Formula; Space group; System; Functional; Remark; Result; observed
AgAl; -; film with its surfaces parallel to the (100) planes, about 9 Å thick ({110} on the underlying cubic axes), with Sn for the outermost Al; PBEsol; -; "⟨dNN⟩ 2.771 Å; z_max − z_min of the atomic positions 7.986 Å; nearest-neighbour separation between a substitutional atom and the host film 2.960 Å"; -
Cl₂Rb; P1̄, triclinic; -; PBEsol; doubtful; reciprocal of the direction-averaged inverse hole effective mass 1.038 m₀; -
V2TiO5; Cmcm; -; PET-OMat-S (machine-learned potential); -; atomic volume 11.9 Å³ per atom; -
barium iron niobate; Fm3̄m, cubic; oxygen-site chlorine (ClO), 1 in 24; N12; "not the ground state; doubtful: it includes the strain energy of another functional's geometry"; substitution energy 2.14 eV; -
CuRh₅; C2/m, monoclinic; (1 1 0) face, 10.2 Å film; r²SCAN; -; N(E) within ~0.2 eV of EF 1.604 states/eV per atom; -
Fe₄Ir₇Ni; P3̄m1, trigonal; iron-site ruthenium (RuFe) (site 1 of 2), 6.25% Ru; PBEsol; doubtful: differences from other cells or methods may come from unequal k-meshes, smearings or other settings; cell spin magnetic moment 33.44 Bohr magnetons; -
PdNiCuIn2; P3m1; (11-20) surface, 8.6 Å film; r²SCAN; doubtful; N(E) within ~0.2 eV of EF 0.548 states/eV per atom; -
CdHg₂SeTe₂; Imm2, orthorhombic; (1 0 0) face, 9.0 Å film; r²SCAN; -; "⟨dNN⟩ 2.707 Å; film thickness (nucleus to nucleus) 7.421 Å; minimum atomic pair distance r_min 2.592 Å"; -
ordered Ga₀.₈Al₀.₂Sb; I4̄m2, tetragonal; neutral antimony-on-aluminum antisite (SbAl), 50-atom cell; r²SCAN; -; "theoretical maximum gap around the Fermi energy 0.445 eV; theoretical energy of the lowest unoccupied state relative to the highest occupied state 0.034 eV"; Ga0.8Al0.2Sb (alloy, F-43m): band gap = 0.94 eV (300 K, cast ingot, p-type 8.6e17 to 2.8e18 cm-3, optical)
AlInLa₂Zn₂; Cm, monoclinic; -; PBEsol; -; "N(E) within ~0.4 eV of EF 0.633 states/eV per atom; isotropic shear modulus μ (Hill approximation) 38.44 GPa; Hill-averaged Young's modulus 94.62 GPa; LaZnAl–LaZnIn mixing energy (C2/m endmembers as reference) 4.677 meV/atom; Poisson's ratio (Hill) 0.231; polycrystalline longitudinal sound velocity 4.100 km/s"; -
C₄Ta₂Ti₃; C2/m, monoclinic; -; vdW-DF-C09; -; N(E) within ~0.2 eV of EF 0.324 states/eV per atom; -
silver antimony sulfide; P4mm, tetragonal; (1 0 0) face, 11.0 Å film; WC; -; EA 4.11 eV; -
Au₅Sn₄; I4/m, tetragonal; -; PET-OMat-S (machine-learned potential); -; lowest optical phonon frequency at Γ (imaginary shown as negative) 31.91 cm-1; -
AlFeLa₂O₆; I4/m, tetragonal; (1 0 0) face, 10.8 Å film; PBEsol+DMFT; not the ground state; "largest paramagnetic-state d-shell local moment at long times 4.686 Bohr magnetons; highest instantaneous on-site magnetic moment of the d electrons 4.714 Bohr magnetons"; -
Ti3NiAl6; Amm2; -; PBEsol; -; ΔHf -0.32 eV per atom; -
Ag₃In₂Sn₂; C2/m, monoclinic; (1 1 0) face, 9.0 Å film; r2SCAN+SOC; -; N(E) within ~0.2 eV of EF 0.348 states/eV per atom; -
N₃Ti₂Zr; P3̄m1, trigonal; zirconium-site bismuth (BiZr), 1 in 8; HSE06; -; substitution energy 8.60 eV; -
CaN₆Y₃Zr₂; C2/m, monoclinic; (1 0 0) face, 7.1 Å film; r2SCAN+rVV10+SOC; doubtful: it includes the strain energy of another functional's geometry; surface energy 1.62 J/m2; -
ordered ZnS₀.₂₅Te₀.₇₅; P4̄3m, cubic; -; Stillinger-Weber (force field); -; atomic volume 26.1 Å³ per atom; -
Ca₃La₂; R3̄m, rhombohedral; neutral hydrogen interstitial (Hᵢ), 35-atom cell; rev-vdW-DF2; -; N(E) within ~0.4 eV of EF 1.397 states/eV per atom; -
CuMoPt₂; P4/mmm, tetragonal; molybdenum-site tungsten (WMo), 1 in 8; HSE06; -; substitution energy 0.04 eV; -
AuInLu; P31m, trigonal; gold-site cadmium (CdAu) (next to 3 In and 6 Lu), 1 in 9; HSE06; doubtful: it includes the strain energy of another functional's geometry; substitution energy 1.31 eV; -
Ni₂Si₂Zr; I4/mmm, tetragonal; nickel-site magnesium (MgNi), 1 in 10; r²SCAN; -; "lattice parameter a 3.750 Å; c-axis lattice parameter 9.865 Å; mean dopant-site bond length (CN = 4) 2.437 Å; ΔV/V (per-atom volumes) 2.329 %"; -
NiPt₃Si₄Zr₂; P4̄m2, tetragonal; neutral platinum-site vacancy (VPt) (5-fold site), 40-atom cell, from the pure elements; r²SCAN; -; formation energy 3.60 eV; -
Hf₃N; R3̄c, rhombohedral; hafnium-site titanium (TiHf), 1 in 24; optB88-vdW; doubtful: it includes the strain energy of another functional's geometry; substitution energy 0.21 eV; -
Ca3RhCu; Pmmn; (100) surface, 12.6 Å film; PBEsol; doubtful; N(E) within ~0.2 eV of EF 0.592 states/eV per atom; -
IrPtZr₄; P4/mcc, tetragonal; (1 0 1) face, 6.3 Å film; PBEsol; -; work function Φ 3.84 eV; -
La₄SSeTe₂; P2/m, monoclinic; neutral lanthanum-site vacancy (VLa) (next to 1 S, 2 Se and 3 Te), 32-atom cell, from the pure elements; SevenNet-0 (machine-learned potential); -; formation energy 1.34 eV; -
copper niobate; -; film with its surfaces parallel to the (100) planes, about 11 Å thick (on the ordered crystal's own axes), with S for the outermost O; PBEsol; -; work function Φ 5.95 eV; -
β-magnesium molybdate; -; magnesium-site manganese (MnMg) (site 2 of 2), 1 in 8; r²SCAN; -; "cell spin magnetic moment 5 Bohr magnetons; highest spin moment of any atom 4.239 Bohr magnetons"; -
Ag₃FS₂SeTe; Cm, monoclinic; -; PBEsol; -; me* 0.43 m₀; -
Na2MgZrSe4; P2/m; -; vdW-DF-C09; -; "theoretical maximum gap around the Fermi energy 0.714 eV; theoretical energy of the lowest unoccupied state relative to the highest occupied state 0.714 eV"; -